Simulation summary

Task: estimate the r2SCAN+U result for LiFePO4 in Cmcm.
Answer: single-crystal elastic constant C11 199 GPa, single-crystal elastic constant C12 74.5 GPa, single-crystal elastic constant C13 73.1 GPa, single-crystal elastic constant C22 229 GPa, single-crystal elastic constant C23 87.7 GPa and single-crystal elastic constant C33 169 GPa

Task: estimate the r2SCAN result for Zn2Rh3Si in Cmmm, no. 65.
Answer: single-crystal elastic constant C11 350 GPa, single-crystal elastic constant C12 149 GPa, single-crystal elastic constant C13 159 GPa, single-crystal elastic constant C22 354 GPa, single-crystal elastic constant C23 156 GPa and single-crystal elastic constant C33 307 GPa